Simulation summary

| formula | system | method | remark | result |
|---|---|---|---|---|
| surface reaction AlH$_2$F* → AlH$_2$* + F* on aluminum-terminated D023-ZrAl$_3$(110) | - | harmonic transition-state theory on r2SCAN+rVV10//rev-vdW-DF2 | the same calculation in rev-vdW-DF2 missed its lab check on barriers | log10 of the forward rate constant in s⁻¹ at 200 °C 6.8; log10 of the forward rate constant in s⁻¹ at 300 °C 7.9; log10 of the forward rate constant in s⁻¹ at 400 °C 8.7; log10 of the site-normalized backward rate constant in s⁻¹ at unit coverages, 300 °C 9.7; log10 of the reactive sticking coefficient at 300 °C 0.0 |
| reaction Rh(EtCp)(cod)* → Rh(cyclo[CCH2CH2CHCHCH2CH2CH])(EtCp)* + H* on Rh(211) precovered with 7.9 NH per nm² | 1.78 nm² cell, cod: 1,5-cyclooctadiene | harmonic transition-state theory on rev-vdW-DF2 | this method missed its lab check on clean surfaces' barriers; may be too fast, as any rise to the separated fragments isn't counted | log10 of the forward rate constant in s⁻¹ at 200 °C 7.2; log10 of the forward rate constant in s⁻¹ at 300 °C 8.2; log10 of the forward rate constant in s⁻¹ at 400 °C 8.9 |
| the reaction SiH2I2* → SiH2I* + I* on Si-terminated MnP-type RhSi(011) (axes b < a < c) precovered with 12.6 Si per nm² | 1.58 nm² cell | harmonic transition-state theory on RPBE//rev-vdW-DF2 | the search may have missed a lower arrangement of the layer; the reactant is unbound in this method, so this means little | log10 of the forward rate constant in s⁻¹ at 200 °C 9.6; log10 of the forward rate constant in s⁻¹ at 300 °C 10.1; log10 of the forward rate constant in s⁻¹ at 400 °C 10.4 |
| reaction MoO$_2$I$_2$* + Al* → MoO$_2$I* + AlI* on the Mo(111) surface | - | harmonic transition-state theory on rev-vdW-DF2 | this method missed its lab check on barriers; a bond is so stretched that an adsorbate may be little more than its pieces; the barrier may be far too high, as the path may not begin at the reactant's lowest pose | log10 of the forward rate constant in site⁻¹ s⁻¹ at 200 °C and unit coverages 1.7; log10 of the forward rate constant in site⁻¹ s⁻¹ at 300 °C and unit coverages 3.7; log10 of the forward rate constant in site⁻¹ s⁻¹ at 400 °C and unit coverages 5.0 |
| the reaction HCOOH* → HCOO* + H* on Ru(10-15) precovered with 1.8 PhEt per nm² | 1.69 nm² cell, PhEt: ethylbenzene | harmonic transition-state theory on r2SCAN+rVV10//rev-vdW-DF2 | the same calculation in rev-vdW-DF2 missed its lab check on clean surfaces' barriers; an adsorbed state may be short-lived | log10 of the forward rate constant in s⁻¹ at 200 °C 8.6; log10 of the forward rate constant in s⁻¹ at 300 °C 9.4; log10 of the forward rate constant in s⁻¹ at 400 °C 9.9 |
| the reaction CH3NH* → CH3N* + H* on Al-terminated NiAl(100) | - | harmonic transition-state theory on optB88-vdW//rev-vdW-DF2 | the same calculation in rev-vdW-DF2 missed its lab check on barriers | log10 of the forward rate constant in s⁻¹ at 200 °C 3.3; log10 of the forward rate constant in s⁻¹ at 300 °C 5.1; log10 of the forward rate constant in s⁻¹ at 400 °C 6.4; log10 of the site-normalized backward rate constant in s⁻¹ at unit coverages, 300 °C 4.5 |
| Ir(CH$_2$CHCH$_2$)(CO)$_3$* → Ir(CO)$_3$* + CH$_2$CHCH$_2$* on Ir(211) precovered with 7.7 O atoms/nm² | surface cell area 1.82 nm² | harmonic transition-state theory on r2SCAN+rVV10//rev-vdW-DF2 | the same calculation in rev-vdW-DF2 missed its lab check on clean surfaces' barriers; an adsorbed state may be short-lived; it may split as it lands; the barrier may be too high, as the path starts above the reactants' lowest state; a lower path may have been missed; may be too fast, as any rise to the separated fragments isn't counted | log10 of the forward rate constant in s⁻¹ at 200 °C 3.9; log10 of the forward rate constant in s⁻¹ at 300 °C 5.4; log10 of the forward rate constant in s⁻¹ at 400 °C 6.4 |
| the reaction Hf(NH3)I* → Hf(NH3)* + I* on Hf/N-terminated HfN(100) | - | harmonic transition-state theory on rev-vdW-DF2 | this method missed its lab check on barriers | log10 of the forward rate constant in s⁻¹ at 200 °C 7.0; log10 of the forward rate constant in s⁻¹ at 300 °C 8.2; log10 of the forward rate constant in s⁻¹ at 400 °C 9.0 |